First-principles data

PBEsol gives ZrMoN2 (No. 156) (+2.25% shear strain between [0001] and [1-100]) an average DOS within approximately ±0.4 eV of the Fermi level of 0.406 states/eV per atom, an energy difference ΔE with respect to the unstrained lattice of 3.904 meV atom⁻¹ and a stress in shear of 5.019 GPa.
LDA predicts that ZnBi (No. 61) (+3% biaxial strain in the (001) plane) has an average DOS within approximately ±0.4 eV of the Fermi level of 0.143 states/eV per atom, an energy difference ΔE with respect to the unstrained lattice of 12.23 meV atom⁻¹ and a mean in-plane normal stress in the tension-positive convention of 2.382 GPa.
PBE predicts that In2Al4N5P (P3m1) (+1% biaxial strain in the (0001) plane) has an average DOS within approximately ±0.4 eV of the Fermi level of 0.040 states/eV per atom.
PBEsol predicts that FeCoO2 (No. 156) (+1.5% uniaxial strain along [0001]) has an average DOS within approximately ±0.4 eV of the Fermi level of 0.992 states/eV per atom, a spin polarisation near the Fermi level of -80.87 %, a largest local magnetic moment (spin contribution) of 3.494 μB and an energy difference ΔE with respect to the unstrained lattice of 0.485 meV atom⁻¹.
PBEsol predicts that pyrite-type PtBi2 (Pa-3) has an average DOS within approximately ±0.4 eV of the Fermi level of 0.363 states/eV per atom.
PBE predicts that WMoN2 (No. 44) (+2.4% uniaxial strain along [010], other dimensions held) has an average DOS within approximately ±0.4 eV of the Fermi level of 0.579 states/eV per atom, an energy difference ΔE with respect to the unstrained lattice of 12.05 meV atom⁻¹ and a σ (uniaxial, tension positive) of 15.40 GPa.
revPBE gives Chevrel phase Mo6CaS8 (+1.6% uniaxial strain along [0001], other dimensions held) (remark: doubtful) an average DOS within approximately ±0.4 eV of the Fermi level of 0.463 states/eV per atom.
PBEsol predicts that SnSi5 (No. 164) (on the lattice of GeSi5) has an average DOS within approximately ±0.4 eV of the Fermi level of 0.110 states/eV per atom.